First-principles data

| Compound | Case | Theory | Remark | Vacuum-referenced energy of the slab's lowest unoccupied state after reaction and desorption of any volatile product [eV] |
|---|---|---|---|---|
| H-terminated Ge(111) (one H per surface Ge atom) | etch step (*Ge)2GeF2 + HF(g) + H2O(g) → (*Ge)GeF3 + *GeH + H2O(g) (HF breaking the Ge-Ge back bond, with H2O as the proton's relay; once the site has reacted with 1 HF), 1.25 nm² cell | HSE06-D3(BJ)//r2SCAN+rVV10 | its k-points omit Γ, so the gap may be too wide | -3.79 |